[SCAN] α-quartz SiO2, +1.6% biaxial strain in the (0001) plane, other dimensions held (remark: doubtful: it includes the strain energy of another functional's geometry): energy relative to the unstrained cell = -1.887 meV/atom
[PBE+D3(BJ)] ordered InSe0.75S0.25 (P3m1, no. 156), +0.5% uniaxial strain along [1-100]: volume = 28.3 Å³/atom
[PET-OMat-S (machine-learned potential)] Cr3PdN (Pm-3m, no. 221): volume = 11.6 Å³/atom
[HSEsol] Ga3AlP2As2 (Cm, no. 8), +1.5% uniaxial strain along [001], other dimensions held: calculated band gap = 1.66 eV
[PBEsol] TiSiO4 (Cmmm, no. 65), -2% biaxial strain in the (001) plane: volume = 8.9 Å³/atom
[PBE] La2Ir2I (P63/mmc, no. 194): volume = 29.3 Å³/atom
[PBEsol0] Cu2HgBr4 (I-42m): calculated smallest direct gap = 1.668 eV
[PBE] Ti6CN5 (P2/m, no. 10), +0.8% biaxial strain in the (001) plane: density of states within about 0.4 eV of the Fermi level = 0.383 states/eV per atom